Simulation summary

Compound; Symmetry; System; Method; A(¹³C) principal value (smallest in magnitude) [MHz]; Middle principal component of the carbon-13 HFC tensor (ordered by magnitude) [MHz]; Largest-magnitude principal value of the ¹³C hyperfine tensor [MHz]; Core-polarization correction to the ¹³C Fermi-contact hyperfine coupling [MHz]
α-quartz SiO2; P3221; C on O's site next to S on O's site, charge +1, spin 1/2, about C1 symmetry, nucleus: C with 1 S at 1.76 Å and 2 Si at 1.86 Å, part of the defect and with the most spin; HSE06; 13.9; 14.3; 218; -79.2
hexagonal BN; -; complex formed by beryllium at the boron position and carbon at the boron position (Be(B)–C(B)), at the measured lattice, charge -1, spin 1/2, about Cs symmetry, nucleus: C with 3 N at 1.36 to 1.42 Å, part of the defect and with the most spin; HSE06; 11.9; 12.0; 201; -77.8